formula & symmetry & functional & remark & highest magnetic moment on any atom [μB] & net magnetization [T] & lowest energy among non-FM spin configurations, referenced to FM [meV per magnetic atom] \\
\hline
triclinic NiSnGe2O7 & P1, #1 & r²SCAN+U & the magnetic order is undecided & 1.72 & 0.00 & 0.0 \\